Calculated properties

- NH(ads) on bare monoclinic-phase HfO2(-111), adsorbed without dissociation, 0.76/nm²: r²SCAN+rVV10 shortest N_ads–Hf_surf bond distance 2.25 Å, shortest N_ads–O_surf bond distance 1.49 Å, largest adsorption-induced change in N-H bond length -0.022 Å